Crystal & Symmetry & System & Method & Remark & Result \\
\hline
Br$_3$Cu$_2$HgI & #1 & point defect Te$_{I}$, substituted fraction x = 1/5 & r2SCAN & - & net μ$_{spin}$ per cell 1 μB; largest atomic spin magnetic moment 0.169 μB \\
tantalum indium boride (Ta$_3$InB$_2$) & #194 & neutral point defect V$_{In}$, supercell size: 36 atoms, reference: pure elements & AM05 & doubtful: it includes the strain energy of another functional's geometry & formation energy E$_f$ 3.7 eV \\
C$_2$Hf$_2$NTi & #156 & neutral point defect V$_{Ti}$, 24-atom supercell & r2SCAN-L & - & density of electronic states g(E) within roughly 0.4 eV on either side of the Fermi level 0.226 states/eV per atom \\
Mg$_3$SSe$_3$Sn & #8 & - & r2SCAN & - & atomic volume 22 Å^3/atom \\
BaAgSi & P63/mmc & (11-20) surface, 4.4 Å film & r2SCAN & - & surface energy σ 0.8 J/m^2 \\
Al$_3$As$_3$Ga$_2$Sb$_2$ & #44 & neutral point defect V$_{Al}$ (next to 4 Sb), supercell size: 30 atoms, reference: pure elements & PBEsol & - & formation energy E$_f$ 1.9 eV \\
AlIn$_{2}$GaTeSeS$_{2}$ & Pm & - & TASK & - & calculated VBM–CBM gap 1.6 eV \\
intermetallic Sc$_3$Au$_2$Al$_3$Zn & #8 & - & HSE06 & - & calculated VBM–CBM gap 0.0 eV \\
Ti8Ta & I4/mmm & (110) surface, 12.2 Å film & HSEsol & - & calculated VBM–CBM gap 0.0 eV \\
cotunnite-type manganous fluoride (001) & #62 & slab thickness = 10.3 Å & LDA & not the ground state; doubtful: the cells may differ in a second way, such as a distortion that only some of them made, so their differences needn't come from the stated change & E$_{vac}$ − E$_{CBM}$ 4.3 eV \\
Mn7FePd6Ni2 & C2 & - & r2SCAN & not the ground state; doubtful: it relaxed to a cell whose proportions differ from the given one's by over 8% & magnetic moment 2.3 Bohr magnetons per atom \\
Y3PdIn5 & P31m & neutral Y vacancy, 27-atom cell & r2SCAN & - & density of electronic states g(E) within roughly 0.4 eV on either side of the Fermi level 0.384 states/eV per atom \\
cobalt chromium arsenide (CoCrAs$_2$) & #31 & - & PBEsol & - & ΔE$_f$ -0.3 eV per atom \\
intermetallic ZrAuIn & #189 & - & BEEF-vdW & - & density of electronic states g(E) within roughly 0.2 eV on either side of the Fermi level 0.536 states/eV per atom \\
calcium tantalum arsenide (CaTaAs$_2$) & #166 & point defect Si$_{As}$, substituted fraction x = 1/14 & PBEsol & - & density of electronic states g(E) within roughly 0.4 eV on either side of the Fermi level 0.438 states/eV per atom \\
intermetallic Y$_5$AgCu$_2$ & #140 & neutral point defect C$_{i}$, 32-atom supercell & r2SCAN+D3(BJ) & - & density of electronic states g(E) within roughly 0.4 eV on either side of the Fermi level 1.004 states/eV per atom \\